cubic Co3PtN [Pm-3m, no. 221] by HSE06 -> E_form -0.14 eV atom⁻¹
trigonal TiMo2RuN4 [P-3m1, no. 164] by SevenNet-0 (machine-learned potential) -> E_form -0.49 eV atom⁻¹
tetragonal GaPSe4 [P-42c, no. 112] by r2SCAN+D3(BJ) -> E_form -0.34 eV atom⁻¹
hexagonal YCuSn [P63mc, no. 186] by HSE06 -> E_form -0.73 eV atom⁻¹
hexagonal MgAl2B6 [P6/mmm, no. 191] by PET-OMat-S (machine-learned potential) -> E_form -0.09 eV atom⁻¹
monoclinic InSnI3 [C2/m, no. 12] by LDA (remark: doubtful: it includes the strain energy of another functional's geometry) -> E_form -0.70 eV atom⁻¹
V6GeSi [Pm-3] by r²SCAN -> E_form -0.45 eV atom⁻¹
rhombohedral Pb4PtS4Se [R-3m, no. 166] by GGA-PBEsol -> E_form -0.39 eV atom⁻¹
trigonal SnGeCO6 [P312, no. 149] by GGA-PBEsol -> E_form -0.91 eV atom⁻¹
monoclinic TiPtSSe3 [Pm, no. 6] by BEEF-vdW -> E_form -0.72 eV atom⁻¹
monoclinic Na2HgSiS3Te [Cm, no. 8] by HSE06 -> E_form -0.77 eV atom⁻¹
orthorhombic CaAlGaPo4 [I222, no. 23] by PET-MAD-S 1.6+D3(BJ) (machine-learned potential) -> E_form -0.59 eV atom⁻¹
HfVSe4 [P2/m] by r2SCAN+D3(BJ) -> E_form -1.15 eV atom⁻¹
tetragonal Mo5Nb3 [P4/mmm, no. 123] by GGA-PBEsol -> E_form -0.12 eV atom⁻¹
CuTiSn [P63mc] by PET-OMat-S (machine-learned potential) -> E_form -0.22 eV atom⁻¹
GaAlAsSb [Pmm2] by HSE06 (remark: doubtful: it includes the strain energy of another functional's geometry) -> E_form -0.37 eV atom⁻¹
trigonal BaMg5P4 [P-3m1, no. 164] by GGA-PBEsol -> E_form -0.79 eV atom⁻¹
tetragonal Zr3MoRu2 [P4/mmm, no. 123] by PET-OMAD-S (machine-learned potential) -> E_form -0.41 eV atom⁻¹
MgSiN2 [Cm] by RPA@r2SCAN -> E_form -1.17 eV atom⁻¹
CaAl2Bi2 [R-3m] by GGA-PBEsol -> E_form -0.22 eV atom⁻¹
Mn5Hg3S8 [P3m1] by GGA-PBEsol (remark: not the ground state) -> E_form -0.30 eV atom⁻¹
BeZnSnPbBi4 [I-4] by r²SCAN -> E_form 0.13 eV atom⁻¹
Ga5Sb3N6As2 [P3m1] by HSE06 (remark: doubtful: it includes the strain energy of another functional's geometry) -> E_form 0.12 eV atom⁻¹
ZnSiSb2 [I-42d] by HSE06 -> E_form -0.03 eV atom⁻¹